Computed values

[DD-r2SCANH] rock salt magnesium selenide (space group Fm-3m), +1.2% [001] uniaxial strain: calculated direct gap E_g,dir = 4.136 eV; vs expt.: unstrained MgSe (zincblende, F-43m): band gap = 4.0 eV
[HSE] TiNbMoZn (space group P4mm) (remark: without LO-TO splitting): ω_max(Γ) = 278 1/cm
[HSE] BaCd2AuZn intermetallic (space group I4mm), lattice fixed to that of BaMg2AuZn: calculated bandgap energy = 0.00 eV
[BEEF-vdW] ordered Sn0.1Ge0.3Si0.6 (space group Imm2), (100) biaxial strain, ε = +1.5% (remark: without LO-TO splitting): ω_max(Γ) = 457 1/cm